## CuNiCo2 [P21/m, #11], -3% uniaxial strain along [100]
r²SCAN results
calculated band gap Eg: 0.0 eV

## Rh2TaB4 [Immm, #71], on the lattice of TaCo2B4
HSE12 results
calculated band gap Eg: 0.0 eV

## cubic niobium-tin
HSE12s results
calculated band gap Eg: 0.0 eV
observed: band gap = 0 eV (A15, a metal, no gap)

## AlAgSiO4 [I-4, #82]
LDA results
calculated band gap Eg: 2.0 eV